Calculated properties

Crystal & Space group & System & Functional & Electron affinity [eV] & lab value \\
\hline
lead zirconium oxide PbZrO4 & #88 & (0 0 1) facet, top layer 2 O, then PbZr, from the bulk band edges & DFT (r2SCAN) & 5.35 & - \\
alpha-Al2O3 & R-3c & (10-11) surface, ending in O over Al, O and Al, from the bulk band edges & DFT (r2SCAN) & 1.48 & Al2O3 (phase not stated): electron affinity = 1.92 eV \\
(0 1 0) Cs(NH3)OH surface & #14 & top layer H, then NH, from the bulk band edges & r2SCAN+rVV10 & 0.01 & - \\
(0 0 1) SrSi2B2O8 surface & #62 & top layer 2 O, then SrB2O, from the bulk band edges & hybrid DFT (HSE06) & 0.71 & - \\
copper niobium oxide CuNb3O8 & #14 & (1 0 -2) facet, top layer O, then CuO, from the bulk band edges & hybrid DFT (HSE06) & 5.34 & - \\
(1 1 -1) Mg2Cd2Te3Se surface & #5 & top layer CdTe, then Te, from the bulk band edges & hybrid DFT (HSE06) & 4.01 & - \\
BiMg2VO6 & Pnma & (301) surface, ending in half a plane of O over half a plane of O and Mg, from the bulk band edges & hybrid DFT (HSE06) & 2.64 & - \\
cubic La2O3 & Ia-3 & (111) surface, ending in 3 O over 3 O and 3 O, from the bulk band edges & DFT (r2SCAN) & 1.38 & La2O3 (P-3m1): electron affinity = 1.9 eV \\
barium silver gold oxide Ba4AgAuO6 & #63 & (1 0 0) facet, top layer O, then O and 2 Ba, from the bulk band edges & DFT (r2SCAN) & 0.69 & - \\
Bi4GeTe7 & P-3m1 & (0001) surface, ending in Te over Bi, Te and Ge, from the bulk band edges & hybrid DFT (HSE06) & 4.23 & - \\
cadmium sulfide CdS & #160 & (01-12) facet, top layer a half-occupied layer of S, then Cd and Cd, from the bulk band edges & r2SCAN+rVV10 & 5.02 & CdS (P63mc): electron affinity = 4.5 eV \\
(0 0 1) ordered MgTe0.5S0.5 surface & #122 & top layer a half-occupied layer of Mg, then TeS, from the bulk band edges & r2SCAN+rVV10 & 3.37 & - \\
(3 0 1) In2GeS4 surface & #62 & top layer 2 S, then 2 S and In, from the bulk band edges & DFT (r2SCAN) & 5.06 & - \\
silver zinc iodide Ag2ZnI4 & #31 & (0 1 0) facet, top layer 2 I, then Zn, from the bulk band edges & r2SCAN+rVV10 & 4.02 & - \\
(0 1 -1) wollastonite-type CaGeO3 surface & - & top layer O, then 2 O, from the bulk band edges & hybrid DFT (HSE06) & 2.82 & - \\
barium yttrium nickel oxide BaY2NiO5 & #71 & (0 1 1) facet, top layer a half-occupied layer of Ba, then O, from the bulk band edges & hybrid DFT (HSE06) & -0.08 & - \\
(1 0 -4) Mn3(AsO4)2 surface & #14 & top layer a half-occupied layer of O, then a half-occupied layer of O and O, from the bulk band edges & r2SCAN+U & 4.60 & - \\
yttrium scandium oxide Y3ScO6 & #206 & (1 1 0) facet, top layer YO3, then 2 Y, from the bulk band edges & hybrid DFT (HSE06) & 0.13 & - \\
silver magnesium tin selenide Ag2MgSnSe4 & #121 & (1 0 3) facet, top layer Ag, then Se and Mg, from the bulk band edges & hybrid DFT (HSE06) & 4.87 & - \\
Cu2Mn3O8 & C2/m & (110) surface, ending in O over O and Cu, from the bulk band edges & r2SCAN+U & 6.02 & - \\
CaHfSi2O7 & C2 & (001) surface, ending in half a plane of O over Si, from the bulk band edges & hybrid DFT (HSE06) & 4.50 & - \\
(10-11) Cu3VTeS3 surface & #160 & top layer a half-occupied layer of Cu, then Te, from the bulk band edges & DFT (r2SCAN) & 3.36 & - \\
(0 1 0) diopside-type CaMgGe2O6 surface & - & top layer MgO2, then CaO2, from the bulk band edges & DFT (r2SCAN) & 3.24 & - \\
(1 1 2) ordered AlSb0.5As0.5 surface & #115 & top layer Al, then AlSbAs, from the bulk band edges & hybrid DFT (HSE06) & 3.99 & - \\